Relaxed structures from a DFT study of these cases:
- an O vacancy with added N near the interface of amorphous Al2O3 on β-Ga2O3(-201)
- an O vacancy near the interface of amorphous Al2O3 on β-Ga2O3(-201)

They can include metastable forms and reference structures, such as a clean host or a free molecule. Learned potentials proposed many of the starting structures, and made any amorphous part.

A periodic cell (Al48Ga60O162), relaxed in r2SCAN:
270
Lattice="10.5862 0 0 0.3246 10.5813 0 0 0 25.3893" pbc="T T T"
Al 0.46 9.934 0.021
Ga 5.959 8.718 0.11
Ga 7.685 0.123 0.292
Ga 3.702 6.592 0.274
Ga 9.877 2.178 0.379
Ga 1.7 4.183 0.478
O 5.457 6.917 0.749
O 3.386 4.803 0.856
O 7.663 9.019 1.026
O 9.568 0.422 1.146
O 0.996 2.614 1.082
O 0.436 5.485 1.089
O 8.422 6.101 1.15
O 3.94 1.863 1.193
O 6.228 4.032 1.155
O 6.701 1.462 1.297
O 2.616 7.643 1.3
O 10.505 8.465 1.309
O 4.759 9.795 1.273
O 1.845 10.402 1.324
O 8.816 3.372 1.372
Ga 6.451 5.864 1.995
Ga 4.37 3.702 2.09
Ga 2.094 1.542 2.224
Ga 1.041 7.153 2.248
Ga 8.7 8.005 2.179
Ga 3.208 9.221 2.202
Ga 5.08 0.718 2.355
Ga 7.277 2.869 2.478
Ga 9.375 4.921 2.47
Ga 10.829 10.088 2.605
O 4.944 5.274 3.135
O 2.761 3.168 3.151
O 7.117 7.322 3.156
O 3.304 0.382 3.312
O 5.495 2.498 3.328
O 9.892 6.688 3.26
O 7.675 4.602 3.359
O 1.486 8.805 3.409
O 0.619 1.04 3.495
O 2.064 5.997 3.451
O 4.258 8.14 3.495
O 9.275 9.412 3.485
O 6.451 10.236 3.536
O 8.326 1.751 3.621
O 10.513 3.899 3.567
Ga 3.782 6.439 3.973
Ga 5.976 8.507 3.995
Ga 7.797 0.077 4.143
Ga 1.655 4.314 4.059
Ga 10.011 2.234 4.154
Ga 3.165 0.513 5.149
Ga 9.727 6.871 5.121
Ga 5.349 2.628 5.172
Ga 7.534 4.749 5.197
Ga 1.352 8.948 5.239
O 4.857 0.954 5.743
O 9.234 5.2 5.738
O 7.035 3.072 5.766
O 0.813 7.277 5.755
O 3.026 9.435 5.779
O 4.196 3.819 5.943
O 1.464 4.468 5.933
O 3.633 6.577 5.886
O 5.835 8.69 5.902
O 7.66 0.244 5.998
O 2.031 1.701 5.978
O 9.844 2.378 6.006
O 6.38 5.936 5.951
O 8.579 8.033 5.959
O 10.766 10.152 6
Ga 4.823 5.359 6.941
Ga 1.87 6.217 6.94
Ga 7.016 7.472 6.949
Ga 4.069 8.333 6.929
Ga 0.47 1.124 6.99
Ga 8.069 2.011 7.005
Ga 2.649 3.236 6.97
Ga 10.256 4.129 6.979
Ga 9.196 9.576 6.98
Ga 6.223 10.462 6.96
O 9.275 0.768 8.012
O 6.517 1.421 8.025
O 0.88 2.892 8
O 8.695 3.555 8.024
O 3.067 5.002 7.984
O 0.319 5.645 8.014
O 5.239 7.103 7.978
O 2.495 7.759 7.97
O 7.42 9.211 7.993
O 4.689 9.868 7.992
O 1.498 0.064 8.239
O 3.68 2.185 8.23
O 5.845 4.31 8.236
O 8.032 6.412 8.23
O 10.22 8.519 8.233
Ga 3.208 0.488 8.752
Ga 5.369 2.626 8.789
Ga 7.537 4.744 8.805
Ga 9.732 6.836 8.771
Ga 1.341 8.95 8.75
Ga 0.717 3.047 9.845
Ga 2.916 5.144 9.831
Ga 5.105 7.243 9.831
Ga 7.279 9.353 9.842
Ga 9.121 0.913 9.856
O 0.225 1.37 10.425
O 2.414 3.477 10.424
O 6.784 7.682 10.441
O 8.959 9.814 10.43
O 4.592 5.589 10.458
O 3.068 0.636 10.621
O 10.114 4.234 10.603
O 3.94 8.442 10.594
O 1.184 9.095 10.619
O 6.121 10.56 10.617
O 7.958 2.105 10.652
O 5.23 2.772 10.667
O 7.388 4.887 10.685
O 1.768 6.325 10.666
O 9.586 6.99 10.65
Ga 1.281 0.276 11.607
Ga 3.469 2.394 11.645
Ga 10.74 5.767 11.631
Ga 2.384 7.89 11.62
Ga 4.576 9.969 11.613
Ga 6.406 1.511 11.651
Ga 8.584 3.652 11.659
Ga 5.627 4.522 11.708
Ga 7.8 6.628 11.716
Ga 10.005 8.739 11.652
O 1.922 1.796 12.626
O 2.809 9.612 12.644
O 10.627 10.289 12.63
O 4.677 1.175 12.721
O 4.045 3.957 12.692
O 6.242 6.051 12.742
O 8.455 8.164 12.678
O 6.844 3.305 12.78
O 1.15 4.665 12.792
O 9.015 5.402 12.782
O 0.613 7.536 12.754
O 5.605 8.902 12.846
O 7.428 0.445 12.866
O 9.611 2.586 12.856
O 3.388 6.884 12.929
Ga 2.814 5.194 13.275
Ga 9.131 0.896 13.358
Ga 0.744 2.976 13.357
Ga 7.291 9.341 13.428
Ga 5.086 7.267 13.49
Al 2.73 9.723 14.409
Al 4.609 1.197 14.52
Al 6.807 3.374 14.568
Al 9.042 5.489 14.594
Al 0.486 7.667 14.551
O 4.379 10.148 14.928
O 1.208 0.211 15.111
O 6.225 1.769 15.064
O 2.648 5.068 15.094
O 10.666 6.01 15.096
O 2.088 8.238 15.141
O 8.983 1.006 15.204
O 0.668 2.879 15.176
O 8.457 3.865 15.174
O 3.437 2.303 15.311
O 5.567 4.508 15.328
O 7.934 6.663 15.347
O 5.251 7.365 15.35
O 9.912 8.767 15.349
O 7.184 9.479 15.275
Al 3.859 3.982 15.786
Al 1.751 1.656 16.029
Al 6.365 6.114 16.014
Al 10.466 10.343 16.129
Al 7.195 0.639 16.18
Al 9.633 2.685 16.184
Al 5.479 9.065 16.196
Al 1.281 5.264 16.348
Al 8.429 8.302 16.424
O 0.056 1.375 17.04
Al 2.28 8.366 16.953
O 5.556 0.126 17.07
O 10.622 4.173 17.181
O 3.88 9.073 17.234
O 8.693 10.146 17.219
O 7.943 2.152 17.278
O 3.08 4.304 17.334
O 1.502 6.795 17.307
O 6.74 8.055 17.366
O 6.918 5.238 17.453
O 0.932 9.454 17.47
O 2.461 1.036 17.561
O 9.335 7.208 17.693
Al 3.97 0.177 17.935
Al 7.16 3.517 18.162
Al 0.785 0.449 18.427
O 5.459 3.163 18.428
Al 8.24 5.996 18.378
Al 0.389 7.428 18.681
Al 8.089 0.521 18.809
Al 4.04 4.178 18.762
Al 10.363 4.142 18.922
O 8.597 4.303 18.957
Al 6.684 8.311 19.154
O 9.694 0.751 19.458
O 4.381 0.542 19.626
O 4.368 5.664 19.617
O 0.216 5.776 19.561
O 2.184 7.89 19.588
O 4.961 8.468 19.619
O 6.919 1.431 19.803
O 7.546 6.832 19.753
O 7.771 9.586 19.792
O 0.605 2.918 19.852
O 10.41 8.55 19.946
O 1.438 0.102 19.983
Al 5.296 2.292 20.119
O 3.528 3.105 20.055
Al 3.733 7.241 20.057
Al 4.383 9.829 20.773
Al 0.151 1.256 20.926
Al 2.022 3.151 20.874
Al 1.387 9.077 20.863
O 5.992 3.868 20.964
Al 9.245 9.394 21.007
Al 6.533 0.306 21.33
Al 0.407 5.862 21.323
Al 5.136 5.403 21.363
Al 8.053 6.464 21.432
O 1.717 4.709 21.735
O 4.208 6.984 21.742
O 5.408 1.602 21.83
O 9.328 5.23 21.808
O 2.998 9.434 21.825
O 5.771 9.479 21.823
O 10.723 10.231 21.865
O 1.651 1.857 21.968
O 0.994 7.363 22.02
O 8.765 7.964 22.006
O 8.015 0.011 22.122
O 6.484 6.339 22.108
O 9.587 2.203 22.167
Al 5.713 3.169 22.697
O 4.365 4.455 22.727
Al 5.607 7.852 22.76
Al 8.993 3.728 22.878
Al 9.304 0.674 23.2
Al 2.744 4.779 23.211
O 7.301 3.745 23.462
Al 3.164 9.468 23.608
Al 1.784 1.745 23.706
Al 1.066 7.391 23.762
Al 8.666 8.252 23.764
O 6.968 7.992 23.997
O 3.111 0.588 24.112
O 4.397 8.305 24.124
O 2.126 3.426 24.171
O 2.321 6.181 24.227
O 0.276 1.025 24.336
O 9.955 7.03 24.272
O 1.581 8.979 24.284
O 9.451 9.735 24.334
O 5.367 2.501 24.354
O 9.848 4.15 24.381
O 8.309 1.679 24.633
O 6.276 10.493 24.756
Al 4.612 1.062 25.019
Al 6.911 2.934 25.119
Al 9.638 5.63 25.299
